Calculated properties

| Formula | Space group | Method | Result |
|---|---|---|---|
| TaP2O7 | P21 | DFT-r2SCAN | electron DOS effective mass 2.2 m_e; Nc at room temperature 8.1e+19 per cm³; energy distance to the next-lowest conduction band with the same spin orientation 0.03 eV; ΔE from CBM to opposite-spin CBM 0.43 eV; hole effective mass mp* 8.6 m_e; hole density-of-states effective mass 4.5 m_e |
| K3AlS3 | C2/m | r2SCAN+rVV10 | electron DOS effective mass 0.39 m_e; Nc at room temperature 6.2e+18 per cm³; energy offset of the second conduction band from the first 1.31 eV; hole effective mass mp* 5.2 m_e; hole density-of-states effective mass 4.6 m_e; valence-band effective DOS at room temperature 2.5e+20 per cm³ |
| AgCu2TaS4 | I-42m | DFT-r2SCAN | electron DOS effective mass 0.59 m_e; Nc at room temperature 1.1e+19 per cm³; energy offset of the second conduction band from the first 0.53 eV; hole effective mass mp* 0.83 m_e; hole density-of-states effective mass 1.3 m_e; valence-band effective DOS at room temperature 3.7e+19 per cm³ |
| Tl2VBr4Cl2 | C2/m | r2SCAN+U+rVV10 | electron DOS effective mass 7.6 m_e; Nc at room temperature 5.2e+20 per cm³; energy distance to the next-lowest conduction band with the same spin orientation 0.03 eV; hole effective mass mp* 2.5 m_e; hole density-of-states effective mass 3.9 m_e; valence-band effective DOS at room temperature 1.9e+20 per cm³ |
| 6H hexagonal perovskite cesium nickel trifluoride | - | r2SCAN+U | electron DOS effective mass 6.4 m_e; Nc at room temperature 4.1e+20 per cm³; energy distance to the next-lowest conduction band with the same spin orientation 0.00 eV; ΔE from CBM to opposite-spin CBM 0.18 eV; hole effective mass mp* 13 m_e; hole density-of-states effective mass 8.6 m_e |
| C32H30CoN2O10 | P-1 | r2SCAN+rVV10 | electron DOS effective mass 11 m_e; Nc at room temperature 9.7e+20 per cm³; energy distance to the next-lowest conduction band with the same spin orientation 0.40 eV; ΔE from CBM to opposite-spin CBM 0.41 eV; hole effective mass mp* 36 m_e; hole density-of-states effective mass 6.3 m_e |
| K4YPu3O12 | I4/mmm | DFT-r2SCAN | electron DOS effective mass 5.3 m_e; Nc at room temperature 3.1e+20 per cm³; energy distance to the next-lowest conduction band with the same spin orientation 0.02 eV; ΔE from CBM to opposite-spin CBM 0.17 eV; hole effective mass mp* 4.0 m_e; hole density-of-states effective mass 5.9 m_e |
| TlPu2Br6 | P-31m | r2SCAN+rVV10 | electron DOS effective mass 15 m_e; Nc at room temperature 1.5e+21 per cm³; energy distance to the next-lowest conduction band with the same spin orientation 0.19 eV; hole density-of-states effective mass 20 m_e; valence-band effective DOS at room temperature 2.2e+21 per cm³; spacing between the uppermost valence band and the next one of like spin 0.41 eV |